| formula | theory | remark | minimum adatom–Rh distance in the ground-state adsorption geometry [Å] | vertical adatom height in the most favourable adsorption site, referenced to the clean surface's outermost atom [Å] | Bader charge q in the most favorable site [e] | Hirshfeld spin moment (absolute value) of the adsorbed atom at its global-minimum adsorption site [μB] |
|---|---|---|---|---|---|---|
| single vanadium atom on the (100) face of rhodium | r2SCAN+rVV10 | the program warned about an electronic state | 2.30 | 1.35 | 1.06 | 0.00 |